Calculated properties

## rhombohedral PdTe in #166, neutral V_Te defect, 28-atom cell, Te-rich
mBEEF results
remark: doubtful: it includes the strain energy of another functional's geometry
energy of formation: 1.29 eV

## trigonal HfSe₈Te₂Ti₄ in #164, neutral Hᵢ defect, 45-atom cell, from the pure elements
r2SCAN-L results
remark: doubtful: it includes the strain energy of another functional's geometry
energy of formation: 0.43 eV

## tetragonal Sc₅Se₄ in #87, neutral V_Se defect, 27-atom cell, Sc-rich
r2SCAN results
energy of formation: 1.35 eV

## Ga7AlAs8 in Cm, neutral As vacancy (site 8 of 8), 48-atom cell, from the pure elements
HSE06 results
remark: doubtful: it includes the strain energy of another functional's geometry
energy of formation: 3.85 eV

## orthorhombic GeSi₃VW in #38, neutral Vac_Ge defect, 36-atom cell, from the pure elements
rev-vdW-DF2 results
remark: doubtful: it includes the strain energy of another functional's geometry
energy of formation: 1.99 eV

## ScTiIr in P31m, neutral Sc vacancy, 27-atom cell, from the pure elements
PBEsol results
energy of formation: 3.51 eV

## La2Pt3NiGa4 in P-4m2, neutral Ga interstitial, 30-atom cell, from the pure elements
MACE-MPA-0 (machine-learned potential) results
energy of formation: 1.00 eV

## trigonal CaCu₂P₂Sr in #164, neutral Ca_Cu defect, 24-atom cell, from the pure elements
r2SCAN results
energy of formation: 1.74 eV

## hexagonal HgMnSe₂ in #194, neutral V_Mn defect, 32-atom cell, from the pure elements
MACE-MPA-0 (machine-learned potential) results
energy of formation: 2.64 eV

## orthorhombic Se₂SnZn in #59, neutral Oᵢ defect, 32-atom cell, from the pure elements
PBEsol results
energy of formation: -0.80 eV

## rhombohedral Al₅Cu₂ in #166, neutral Al_Cu defect, 49-atom cell, Al-rich
r2SCAN results
remark: doubtful
energy of formation: 0.08 eV

## monoclinic As₃S₂Sc₆Se in #12, neutral V_Sc defect (next to 3 As, 2 S and 1 Se), 36-atom cell, from the pure elements
PET-OMAD-S (machine-learned potential) results
energy of formation: 2.82 eV